Calculated properties

Q: What does r2SCAN+rVV10 give for the ligand transfer F* + AlCl(CH3)2 → Cl* + AlF(CH3)2, which hands Cl to a top Ga atom (originally bonded to 3 F and 2 O; already with 1 Cl in place of as many F) on (010) surface of fluorinated β-Ga2O3, 11.6 F atoms/nm² (1.37 nm² cell) (remark: the surface is metastable, as it has a lower form)?
A: The TS Bader partial charge on the reacting Ga atom is 1.99 e, the TS Bader partial charge on the reacting F atom is -0.85 e, the TS Bader partial charge on the reacting Al atom is 2.43 e and the TS Bader partial charge on the reacting Cl atom is -0.63 e.

Q: What does r2SCAN+rVV10 give for the reaction H* + H* → H2(g) (recombinative desorption) at two bonded surface atoms (Ga-H and N-H) on otherwise clean GaN(10-10), strained by +3.0% in its plane (1.40 nm² cell)?
A: The QTAIM (Bader) charge of the reacting Ga atom at the transition state is 1.62 e and the QTAIM (Bader) charge of the reacting N atom at the transition state is -1.59 e.